Computed values

Formula; Space group; System; Theory; Remark; Result
BaBiMn3AlO7; P31c, trigonal; -; HSE06 hybrid DFT; -; calculated VBM–CBM gap 3.25 eV
Ti2ReAl; Fm-3m, cubic; (210) surface plane; DFT (PBEsol); -; E_surf 2.51 J/m^2
YCuO3; P-4m2, tetragonal; -; r2SCAN+U; -; magnetization M 0.00 Bohr magnetons per atom
Ca9As2S6; Pnma; -; r2SCAN meta-GGA; -; magnetization M 0.00 Bohr magnetons per atom
FeAs3; P21/c, monoclinic; -; r2SCAN meta-GGA; -; formation energy from the elements -0.06 eV atom⁻¹
Ta2WSb; P4/nmm, tetragonal; -; r2SCAN meta-GGA; -; incompressibility 82 GPa
ThCo2Be3Al6; P6/mmm; (11-20) surface, no spin; r2SCAN meta-GGA; -; work function φ 3.97 eV
Ca2BiI; C2/c, monoclinic; -; a search for surface states (r2SCAN); "may differ on a face or cut of like energy; a narrow gap among heavy atoms, without spin-orbit coupling"; "calculated portion of the bandgap spanned by surface states 0.01 eV; calculated intrusion of filled surface bands into the bulk gap 0.00 eV; calculated in-gap extent of unoccupied surface states below the bulk CBM 0.01 eV"
Lu2ZnSe4; P63mc; -; r2SCAN+rVV10; -; mean atomic volume 25.4 Å^3/atom
K2BaGeTe4; P-421c, tetragonal; -; r2SCAN meta-GGA; -; formation energy from the elements -1.09 eV atom⁻¹
Hf5O9S; P-1, triclinic; -; HSE06 hybrid DFT; -; calculated smallest valence-to-conduction band separation at the same k-point 2.47 eV
In2Hf3S6; P-31m; -; r2SCAN meta-GGA; -; incompressibility 40 GPa